Computed values

aminated monoclinic HfO2(001), with 3.8 bridging NH2 and 3.8 bridging OH per nm², recoil ejection of Hf(NH2) from the surface, kick along the outward normal to the group Hf(NH2) as a whole with ligands that it shared with its neighbours, which has 5 Hf-O and 1 N-Hf bonds to the surface and whose Hf lies 2.15 Å below the highest atom, 1.06 nm² cell at 0 K by PBEsol on r2SCAN geometries (remark: not checked against measurements) → unrelaxed removal energy of neutral Hf(NH₂) (all atoms fixed) 20.17 eV